formula & space group & case & method & work function Φ [eV] \\
\hline
TiIrPt & P63/mmc & (11-20) surface, 8.7 Å film & GGA-PBEsol & 5.0 \\
Y$_{3}$Ge$_{2}$Si$_{2}$(001) surface & C2/m, no. 12 & slab thickness = 20.0 Å & HSE & 2.9 \\
NbFe$_{4}$Pt$_{5}$(101) surface & P4/mmm, no. 123 & slab thickness = 10.8 Å & GGA-PBEsol & 4.7 \\
Pt$_{2}$AuZn$_{6}$(010) surface & C2/m, no. 12 & slab thickness = 5.7 Å & HSE12s & 4.4 \\